First-principles data

With GGA-PBEsol, we obtain for Zr3HfO8 (I-42m, tetragonal) (remark: doubtful: it includes the strain energy of another functional's geometry) a heat of formation of -3.7 eV atom⁻¹. With GGA-PBEsol, we obtain for cubic PbTiO3 (Pm-3m) (started as Pm-3m) a heat of formation of -2.3 eV atom⁻¹. As measured, PbTiO3 (distorted CaTiO3 type, P4mm) has a formation enthalpy of -286.5 kcal/mol (298 K). Calculations on CaMg2Cl6 (C2/m, monoclinic) with PET-OMAD-S+D3(BJ) (machine-learned potential) yield a heat of formation of -2.2 eV atom⁻¹. With GGA-PBE, we obtain for Ni2TeSe (P-6m2, hexagonal) a heat of formation of -0.2 eV atom⁻¹. Calculations on strontium pernitride (SrN2) (I4/mmm, tetragonal) with GGA-PBE yield a heat of formation of -0.7 eV atom⁻¹. Calculations on AgLi4I5 (I4/mmm, tetragonal) with PET-MAD-S 1.6 (machine-learned potential) yield a heat of formation of -1.3 eV atom⁻¹. With GGA-PBE, we obtain for Hf2ScKSe6 (Amm2, orthorhombic) a heat of formation of -1.2 eV atom⁻¹. With GGA-PBEsol, we obtain for MoWO4 (P-42_1m, tetragonal) a heat of formation of -2.0 eV atom⁻¹. With revTPSS, we obtain for Ti2ZrHfO8 (Cmm2, orthorhombic) (remark: doubtful: it includes the strain energy of another functional's geometry) a heat of formation of -3.2 eV atom⁻¹. Calculations on ZrMoN2 (P4/mmm) with r²SCAN (remark: doubtful: it includes the strain energy of another functional's geometry) yield a heat of formation of -1.1 eV atom⁻¹. Calculations on SnCdNa2O4 (P-6m2, hexagonal) with GGA-PBE yield a heat of formation of -1.3 eV atom⁻¹. With TPSS, we obtain for MoW2NbS8 (P3m1, trigonal) (remark: doubtful: it includes the strain energy of another functional's geometry) a heat of formation of -0.8 eV atom⁻¹. Calculations on Ni7FeCo6 (P4/mmm, tetragonal) with PET-OMat-S (machine-learned potential) yield a heat of formation of 0.1 eV atom⁻¹. With MACE-MPA-0 (machine-learned potential), we obtain for TiKPBr (R3m, rhombohedral) a heat of formation of -1.0 eV atom⁻¹. With SevenNet-0 (machine-learned potential), we obtain for GeSb2Se2Te2 (I-4m2, tetragonal) a heat of formation of -0.1 eV atom⁻¹. With PBE+U, we obtain for Rb2Sb2Ni2O7 (P-3m1, trigonal) a heat of formation of -1.5 eV atom⁻¹. With DFT-LDA, we obtain for SnC3O8 (C2, monoclinic) (remark: doubtful: it includes the strain energy of another functional's geometry) a heat of formation of -1.3 eV atom⁻¹. With GGA-PBEsol, we obtain for AgGaSSe (Cc) a heat of formation of -0.5 eV atom⁻¹. With SCAN, we obtain for WSiC2 (P-4m2, tetragonal) (remark: doubtful: it includes the strain energy of another functional's geometry) a heat of formation of 0.5 eV atom⁻¹. Calculations on ScB3N4 (C2/m) with rev-vdW-DF2 yield a heat of formation of -1.1 eV atom⁻¹. With PET-MAD-S 1.6 (machine-learned potential), we obtain for AlB5As6 (Amm2, orthorhombic) (remark: doubtful: it includes the strain energy of another functional's geometry) a heat of formation of 0.3 eV atom⁻¹. With GGA-PBEsol, we obtain for CaCu5-type Cu5Y a heat of formation of -0.2 eV atom⁻¹. Calculations on TiVHf2N4 (Cmmm, orthorhombic) with PET-OMat-S (machine-learned potential) yield a heat of formation of -1.6 eV atom⁻¹. Calculations on SnCsI2Br (Imma, orthorhombic) (Imma site ordering) with GGA-PBEsol yield a heat of formation of -1.2 eV atom⁻¹.